Simulation summary

According to DFT-PBEsol, neutral V_N (site 2 of 2) in beta-trigermanium tetranitride (N-rich limit, 28-atom supercell) (remark: doubtful) has a formation energy of 2.72 eV. According to DFT-PBE, neutral C_N in Hf2Ti2C3N in No. 160 (32-atom simulation cell, with respect to the elemental phases) (remark: doubtful: it includes the strain energy of another functional's geometry) has a formation energy of 1.94 eV. According to rev-vdW-DF2, neutral Se_Pt in TaPtSe4 in No. 164 (24-atom simulation cell, with respect to the elemental phases) has a formation energy of 1.41 eV. According to DFT-PBEsol, neutral V_Ge in scheelite-type hafnium germanate (24-atom simulation cell, with respect to the elemental phases) has a formation energy of 11.31 eV. At the DFT-PBEsol level, neutral Li_i in Cs2Rb2Cl3Br in No. 25 (+0.8% biaxial strain in the (100) plane ({110} in the parent tetragonal cell), 32-atom supercell, referenced to the pure elements) (remark: doubtful: it includes the strain energy of another functional's geometry) shows a formation energy of 1.53 eV. At the DFT-r2SCAN level, a neutral N vacancy in AlN in F-43m (32-atom cell, Al-rich) shows a formation energy of 3.41 eV. According to DFT-PBE, neutral V_Ti in LiSrTiH6 in No. 216 (36-atom simulation cell, with respect to the elemental phases) (remark: doubtful: it includes the strain energy of another functional's geometry) has a formation energy of 4.19 eV. According to SCAN, neutral V_Sn (6-fold site) in Sn2SO3 in No. 166 (24-atom simulation cell, with respect to the elemental phases) (remark: doubtful: it includes the strain energy of another functional's geometry) has a formation energy of 10.16 eV. According to PW91, neutral V_As in Al2PAs in No. 156 ((0001) biaxial strain ε = +1.2%, 36-atom cell, relative to the pure elements) (remark: doubtful: it includes the strain energy of another functional's geometry) has a formation energy of 4.07 eV. According to PET-MAD-S 1.6+D3(BJ) (machine-learned potential), a neutral Cl vacancy (next to 3 W) in WMoP2Cl2 in P3m1 (under +2.25% of biaxial strain in the (0001) plane, 24-atom cell, from the pure elements) has a formation energy of 3.08 eV. At the MACE-MPA-0+D3(BJ) (machine-learned potential) level, neutral V_Al (site 6 of 6) in Al6Se5S in No. 8 (36-atom simulation cell, with respect to the elemental phases) shows a formation energy of 1.87 eV. According to PET-OMat-S (machine-learned potential), neutral V_Si (next to 3 Ge, 2 Si, 1 Ta and 4 W) in Ta2W3Ge5Si5 in No. 8 (45-atom simulation cell, with respect to the elemental phases) has a formation energy of 2.03 eV. At the PET-OMAD-S (machine-learned potential) level, neutral Co_i in CaF2-type cobalt disilicide (Si-rich limit, 24-atom supercell) shows a formation energy of 0.90 eV. According to DFT-PBEsol, a neutral F vacancy (site 2 of 2) in Li2MnF6 in P42/mnm (36-atom cell, from the pure elements) has a formation energy of 3.04 eV. At the DFT-r2SCAN level, neutral Si_Ge (3-fold site) in SnSi4C3Ge2 in No. 156 (30-atom simulation cell, with respect to the elemental phases) shows a formation energy of -0.21 eV. At the r²SCAN+D3(BJ)-ATM level, a neutral Mo-on-Nb antisite in NbWMo in P3m1 (27-atom cell, from the pure elements) (remark: doubtful: it includes the strain energy of another functional's geometry) shows a formation energy of 0.12 eV. At the SevenNet-l3i5 (machine-learned potential) level, neutral V_O (site 1 of 2) in Y3ScO6 in No. 146 (30-atom simulation cell, with respect to the elemental phases) shows a formation energy of 7.18 eV. At the PET-OMat-S (machine-learned potential) level, neutral V_Al in InGaAlSb3 in No. 156 (24-atom simulation cell, with respect to the elemental phases) shows a formation energy of 1.86 eV. According to SevenNet-0 (machine-learned potential), neutral V_Mg in rutile-type magnesium difluoride (+1.5% biaxial (001) strain, 24-atom supercell, F-rich conditions) has a formation energy of 1.69 eV. According to DFT-PBEsol, neutral V_Ge in simple cubic germanium (32-atom simulation cell, with respect to the elemental phases) (remark: doubtful) has a formation energy of 0.71 eV. In experiments on Ge (Fd-3m), the vacancy formation energy is 192.9 kJ/mol. At the DFT-PBEsol level, neutral Al_As (site 2 of 6) in Ga5AlAs6 in No. 156 (36-atom simulation cell, with respect to the elemental phases) (remark: doubtful: it includes the strain energy of another functional's geometry) shows a formation energy of 2.40 eV. At the PBE+D3(BJ) level, neutral Li_i in skippenite (Bi2Se2Te) (35-atom simulation cell, with respect to the elemental phases) (remark: doubtful) shows a formation energy of -1.06 eV. According to DFT-PBEsol, neutral Ge_i in Ge5Si11 in No. 6 (Si-rich limit, 32-atom supercell) has a formation energy of 3.13 eV. According to MACE-MPA-0+D3(BJ) (machine-learned potential), neutral Te_Se (3-fold site) in Sb2SeTe2 in No. 1 (30-atom simulation cell, with respect to the elemental phases) has a formation energy of 0.25 eV. According to MACE-MPA-0 (machine-learned potential), neutral V_Ga (4-fold site) in Ga2NAs in No. 156 (36-atom simulation cell, with respect to the elemental phases) has a formation energy of 0.97 eV. According to DFT-r2SCAN, neutral V_Ge in Si7Ge in No. 8 (Si-rich limit, 32-atom supercell) has a formation energy of 3.34 eV. At the MACE-MPA-0 (machine-learned potential) level, a neutral Li interstitial in Pb7S2Te5 in C2/m (42-atom cell, from the pure elements) shows a formation energy of -0.71 eV. At the r²SCAN+SOC level, neutral Nb_Ta in Ta2Nb3N5 in No. 187 (40-atom simulation cell, with respect to the elemental phases) (remark: doubtful: it includes the strain energy of another functional's geometry) shows a formation energy of -0.01 eV. At the revPBE level, neutral V_Zr in Hf3ZrO8 in No. 111 (48-atom simulation cell, with respect to the elemental phases) (remark: doubtful: it includes the strain energy of another functional's geometry) shows a formation energy of 13.04 eV. According to DFT-PBE, neutral H_i in Ca2ZnN2 in No. 139 (25-atom simulation cell, with respect to the elemental phases) (remark: doubtful: it includes the strain energy of another functional's geometry) has a formation energy of 0.27 eV. According to DFT (LDA), a neutral Al vacancy in zinc-blende AlP in F-43m (54-atom cell, P-rich) (remark: doubtful: it includes the strain energy of another functional's geometry) has a formation energy of 3.91 eV. According to DFT-r2SCAN, a neutral Ti vacancy (site 2 of 2) in HfTiSi3Ge in Cm (24-atom cell, from the pure elements) has a formation energy of 3.00 eV.